Calculated properties

When Ba3S5Ti (I4/mcm, #140) is calculated with r2SCAN+rVV10 with HSE06 band edges, the p-type Fermi-level pinning energy relative to the valence band maximum is 0.21 eV and the n-type doping limit below the CBM is -0.26 eV.